DFT-r2SCAN predicts that BaSrPBr (space group R3m) has a V/N of 35 Å³ per atom.

r2SCAN+SOC predicts that ZrIr2Ga (space group I4/mmm) has a DOS within ~0.2 eV of E_F of 0.255 states/eV per atom and an average Fermi velocity of 7.954 10⁵ m/s.

DFT-HSE06 predicts that Gd6Ga2CO (space group Fm-3m) has a DOS within ~0.4 eV of E_F of 0.256 states/eV per atom, a DOS spin polarization near E_F of 32.14 % and a largest on-site spin moment of 7.090 μB.

HSE06+D3(BJ) predicts that ordered AuPSe1.5S0.5 (space group P1) has a frequency of the lowest Γ-point optical mode (negative values denote imaginary frequencies) of 50.71 cm^-1.